Calculated properties

AgZr2(PO4)3 (R-3c) was studied in r2SCAN, where its dω/dP of the highest-frequency phonon equals 6.7 cm-1/GPa, its mode gamma of the highest-energy phonon equals 0.65, its minimum of −∂ln ω_i/∂ln V over modes with ω_i ≥ 50 cm-1 equals -17.9 and its incompressibility equals 117 GPa.
B19 TiAu (Pmma) was studied in r2SCAN, where its dω/dP of the highest-frequency phonon equals 2.1 cm-1/GPa, its mode gamma of the highest-energy phonon equals 1.50, its minimum of −∂ln ω_i/∂ln V over modes with ω_i ≥ 50 cm-1 equals 0.4 and its incompressibility equals 145 GPa.
HfP2 (hafnium diphosphide) (Pnma) was studied in r2SCAN, where its dω/dP of the highest-frequency phonon equals 2.3 cm-1/GPa, its mode gamma of the highest-energy phonon equals 0.78, its minimum of −∂ln ω_i/∂ln V over modes with ω_i ≥ 50 cm-1 equals 0.4 and its incompressibility equals 136 GPa.
PrRuSi2 (P21/m) was studied in r2SCAN, where its dω/dP of the highest-frequency phonon equals 5.0 cm-1/GPa, its mode gamma of the highest-energy phonon equals 1.53, its minimum of −∂ln ω_i/∂ln V over modes with ω_i ≥ 50 cm-1 equals 0.83 and its incompressibility equals 130 GPa.